First-principles data

We ran DFT (LDA) on a S atom occupying a Se lattice site (site 4 of 4) in Cd3Zn5Se4Te4 in No. 160 (1 of 12 replaced) (remark: doubtful: it includes the strain energy of another functional's geometry) and found that its energy of substitution is -0.28 eV.

When a Sb atom occupying a Se lattice site in a sheet of WMoS3Se (1 of 6 replaced) is calculated with rev-vdW-DF2 (remark: doubtful: it includes the strain energy of another functional's geometry), the energy of substitution is 2.17 eV.